Simulation summary

NaLi2Rh3S6 (R-3)
functional: SCAN0
calculated smallest direct gap: 3.228 eV

C8H12N4 (P-1), -1.2% uniaxial strain along [001]
functional: SCAN0
calculated smallest direct gap: 5.960 eV

Ag3AuO6 (P1)
functional: hybrid DFT (HSE06)
calculated smallest direct gap: 1.865 eV

Si4H11NO2Te (Pmn21)
functional: rVV10
calculated smallest direct gap: 2.556 eV

CBr2Te4 (Pna21)
functional: rMS-RPBEl
calculated smallest direct gap: 1.111 eV

Ca2BiNbO6 (C2/m)
functional: DD-RSH-CAM
calculated smallest direct gap: 3.709 eV

Ga3Al5PAs7 (Pm)
functional: hybrid DFT (HSE06)
calculated smallest direct gap: 1.956 eV
median energy of the optical transitions: 5.200 eV

ZrPdPb (F-43m), on the lattice of TiPdPb
functional: QSGW
calculated smallest direct gap: 1.482 eV